- indium monophosphide, point defect O_i, electrically neutral: PBEsol (partly with r²SCAN force constants) + T-matrix (remark: not checked against measurements; rough, as an atom is too loosely held to be harmonic) resonance frequency for phonon scattering 0.89 THz
- a-InGaZnO4 at a low density of 4.75 g/cm³, Ga atom (bonded to 4 O; 3.53 Å from the defect) at interstitial H (charge +1; as a hydroxyl; nearest metals Ga at 2.5 Å, In at 2.8 Å, In at 2.9 Å, In at 3.0 Å and In at 3.0 Å): r2SCAN (remark: not checked against measurements; a learned potential made the glass; includes a lasting rearrangement of the glass; without the cell's charged background, about 0.2 eV higher per unit of positive charge; with the core hole its sign may differ) Ga 1s binding energy shift in the initial-state approximation, relative to the Ga mean in the pristine film 0.09 eV, initial-state Ga 1s core-level shift (CLS) from the same atom's binding energy in the pristine structure 0.01 eV
- monoclinic (P21/c) HfO2 with La on 6.25% of the cation sites and F on 3.12% of the anion sites, stress-free, one quasi-random Hf30La2O62F2 cell: r²SCAN+rVV10 effective coordination number (ECN) of La 6.7, average bond length lav of La 2.347 Å, effective coordination number (ECN) of Hf 6.7, average bond length lav of Hf 2.128 Å, effective coordination number (ECN) of O 3.4, average bond length lav of O 2.135 Å
- porous low-k organosilicate glass (SiCOH) with two methyl groups per three Si atoms (simulated as Si27C18O45H54), reaction Si-CH3 + HCl → Si-Cl + CH4 of one molecule with one Si-CH3 bond, pre-reaction complex at one representative 1.83 Å Si–C bond, attacked Si coordinated by 3 O and 1 C, leaving C by 3 H and 1 Si at 110°, 111° and 111° to that bond: r²SCAN+rVV10 (remark: the glass is a bond-switching model) net charge on the attacked Si by Bader partitioning 3.16 e, net Bader charge on the departing C -0.75 e, partial charge (Bader) on the molecule's Cl -0.41 e, Bader charge on the transferred H atom 0.38 e
- perovskite-type BaSnO3, (001) film at +3% biaxial strain, space group Fmmm, pseudocubic axes a ≤ b: PBEsol on r²SCAN+rVV10 geometries (remark: this method missed its lab check; its symmetry isn't settled) ε∞ along a 5.43, ε∞ along b 5.40, optical dielectric constant along the c axis 5.27
- gas-phase dissociative ionization e⁻ + PtMe(cod) → PtMe + cod⁺ + 2 e⁻, cod: 1,5-cyclooctadiene: r²SCAN-D4//ωB97X-D3(BJ) (remark: not checked against measurements) 0 K thermochemical limit for the reaction 10.82 eV
- CHNH2(a) → CHNH(a) + H(a) step on the C49-TiSi2(021) slab terminated by Si (bulk cell with a < c < b): harmonic transition-state theory on rev-vdW-DF2 (remark: this method missed its lab check on barriers; the surface itself rearranges) log10(kf/s⁻¹) at 200 °C 5.0, log10(kf/s⁻¹) at 300 °C 6.3, log10(kf/s⁻¹) at 400 °C 7.3, lg(k_rev/s⁻¹) at 300 °C, site-normalised, unit coverages 2.8
- Li_i in amorphous Sc2O3, charge: +1, configurational average over supercells: r2SCAN (remark: not checked against measurements; a learned potential made the glass) diffusion barrier for 10 Å of travel starting at the global-minimum site 1.31 eV
- gas-phase ligand-exchange reaction Ga(CH3)3 + SiH3N(CH3)2 → Ga(N(CH3)2)(CH3)2 + SiH3CH3: r²SCAN-D4//ωB97X-D3(BJ) (remark: not checked against measurements) enthalpy of reaction at 298 K -23.1 kJ/mol
- wet-etch step in which HF2⁻(aq) breaks the Si-Si bond of SiH(GeH3)2-SiH3 (cluster model of SiGe), explicit solvation by 3 further H2O, 1 mol/L etchant, second pathway other than the lowest identified, proceeding associatively: PBE0-D3(BJ)/SMD//B3LYP-D4 (remark: this method missed its lab check) activation free energy at 25 °C (largest rise from the reactants or any earlier minimum) 130.7 kJ/mol
- amorphous Si3N4 with 4.3 NH2 and 4.3 NH per 100 Å² of surface, reaction N-[C3H7Cl2Si]* + HfCl4 → N-HfCl3* + [C3H7Cl2Si]Cl at a full inhibitor layer of trichloro(propyl)silane (bound by Si(nPr)Cl3 + H* → SiC3H7Cl2* + HCl; 2.6 per nm²), supercell area of 1.16 nm²: rev-vdW-DF2//r²SCAN+rVV10 (remark: not checked against measurements; its edge-sharing tetrahedra may be unusually reactive; one patch of a glass that a learned potential made; the slab has a lower form) final-state energy with products adsorbed, relative to reactants at infinite separation 0.46 eV, reaction energy including product desorption, relative to the separated reactants 0.95 eV
- the aqueous cleavage of the Si-O bond of SiF2-O in the ring SiF2O(SiH2O) (a cluster model of strained SiO2) by OH⁻, 3 further explicit waters, etchant at 1 mol/L, associative path: DLPNO-CCSD(T)/CBS//B3LYP-D4 plus ωB97M-V/SMD solvation (remark: this method missed its lab check) G(reactant complex) − G(separated reactants) at 25 °C 37.8 kJ/mol, Gibbs free energy change for forming the intermediate adduct from the separated reactants at 25 °C -118.5 kJ/mol, relative free energy of TS2 at 25 °C (Si-O cleavage, separated reactants taken as zero) -111.5 kJ/mol, free energy of the product complex with respect to the isolated reactants at 25 °C -176.3 kJ/mol
- Cu monomer on a monolayer of Ru strained pseudomorphically to Mo(110): r²SCAN+rVV10 (remark: the added element's arrangement is assumed) shortest adatom–Ru bond length at the saddle point of the hop with the lowest activation energy 2.43 Å, height h at the TS of the most favorable hop, above the top atom of the clean surface 1.90 Å, Bader charge at the transition state of the lowest-barrier hop -0.01 e, adatom local spin magnetic moment, magnitude, by Hirshfeld analysis at the saddle of the minimum-barrier hop 0.00 μB
- H-terminated Si0.5Ge0.5(100)-(2×1) with one H per dimer atom, etch step (*Ge)(*GeH)(*Si)Si(OH) + H2O(g) + H2O(g) → (*GeH)(*Si)Si(OH)2 + *GeH + H2O(g) (H2O breaking the Si-Ge back bond, with a second H2O as the proton's relay), reactant geometry at Si: r(Si–O) = 1.66, r(Si–Si) = 2.36, r(Si–Ge) = 2.40 and 2.47 Å, scissile bond 2.40 Å, A_cell = 1.22 nm²: r²SCAN+rVV10 (remark: one random arrangement of the alloy) ΔZPE‡ (relative to the adsorbed state) -0.12 eV, zero-point energy difference, transition state minus isolated reactants 0.07 eV, zero-point contribution to the pre-reaction co-adsorption energy of the two molecules 0.19 eV, ZPE(separated products) − ZPE(separated reactants) 0.02 eV
- the reaction CHC(CH)O* → CHC(C)O* + H* on Ru(10-15): RPBE//rev-vdW-DF2 (remark: not checked against measurements) ΔE_rxn (species adsorbed separately) -0.22 eV
- the aqueous conversion of [VO(OH)(H2O)4]⁺ (distorted octahedral, doublet) to [VO(OH)(H2O)3]⁺ (trigonal bipyramidal, doublet), balanced by liquid water: LC-ωPBE-D3(BJ)/SMD//B3LYP-D4 with no outer waters (remark: not checked against measurements) standard Gibbs free energy change at 25 °C -4.4 kJ/mol
- Ca-V codoped zincblende AlN with 16.7% and 8.33% of the cations replaced, respectively, σ = 0, single SQS configuration, Al36Ca8V4N48: r²SCAN+rVV10 (remark: not checked against measurements) cell parameter a 4.511 Å
- monoclinic hafnium(IV) oxide, point defect C_i, total magnetic moment 1 μB for q = +1 and 0 μB for q = 0: DD-r²SCAN ΔQ (+1/0) 2.62 amu^½ Å, maximum displacement of any atom between the q = +1 and q = 0 geometries 0.27 Å
- near-interface Si dangling bond with three O neighbours in SiO2 on the polar 4H-SiC surfaces, 4.6 Å into the amorphous SiO2 from interface 1, the Si face, (0001), of 4H-SiC against SiO2, total charge 0, reaction: Si-Cl + H2O → Si-OH + HCl: RPBE (remark: one path at one site in one model; an end point may not be fully relaxed; the path dips below its end; the products have a lower arrangement; not checked against measurements) final-state energy relative to the isolated neutral passivated site and gas-phase H2O 0.56 eV
- SiBrI3* → SiBrI2* + I* on the Si-terminated TaSi2(10-12) surface: r²SCAN+rVV10//rev-vdW-DF2 (remark: not checked against measurements; the surface itself rearranges) ΔE_rxn (species adsorbed separately) -1.71 eV
- α-cristobalite SiO2(101) with 4.9 single silanols per nm², C atom (in a molecule with no bond to the surface; bonded to H and 2 C) of intact adsorbed 2,2,6,6-tetramethyl-3,5-heptanedione (enol), coverage 0.61 per nm²: r²SCAN on r²SCAN+rVV10 geometries Bader atomic charge q(C) in the electronic ground state 0.09 e, Bader charge on core-ionised C, counting the hole's positive charge -1.28 e, Bader electrons gained by the adsorbate upon core-hole creation (overestimates the charge transfer) 0.06
- Br-terminated Si(001)-(2×1) except at the reaction site, reaction SiHCl3(g) → SiHCl2* + Cl* (dissociative adsorption) at the two atoms of one dimer (bare Si and bare Si), surface supercell of 2.36 nm²: transition-state theory on r²SCAN+rVV10 (remark: this method missed its lab check on barriers) log₁₀ of the rate of crossing the barrier from the gas, per free site, in s⁻¹, at p = 1 Torr and T = 400 °C 2.2, log₁₀ of the rate of crossing the barrier from the gas, per free site, in s⁻¹, at p = 1 Torr and T = 600 °C 1.9, log₁₀ of the rate of crossing the barrier from the gas, per free site, in s⁻¹, at p = 1 Torr and T = 800 °C 1.8, log₁₀ of the rate of crossing the barrier from the gas, per free site, in s⁻¹, at p = 1 Torr and T = 1000 °C 1.8, log10[k(400 °C)/s⁻¹], starting from the adsorbed state 9.7, log10[k(600 °C)/s⁻¹], starting from the adsorbed state 10.2
- amorphous MoO3 with 4.1 OH per nm² (a model of molybdenum's native oxide), reaction O-H* + MoO2(acac)2 → O-MoO2(acac)* + Hacac (MoO2(acac)2 = bis(acetylacetonato)dioxomolybdenum), 1.46 nm² cell: r²SCAN+rVV10 (remark: not checked against measurements; one patch of a glass that a learned potential made) final-state energy with products adsorbed, relative to reactants at infinite separation -1.12 eV
- rhodium monosilicide in Pnma, #62, N at a vacancy trap on the Rh sublattice, N adjacent to 3 Si and 1 Rh: r2SCAN lowest of the three local vibrational mode energies of N (host atoms fixed) 64 meV, ħω_2 of N in the frozen host (ω1 ≤ ω2 ≤ ω3) 72 meV, energy of the highest of the three local vibrational modes of N in a frozen host lattice 80 meV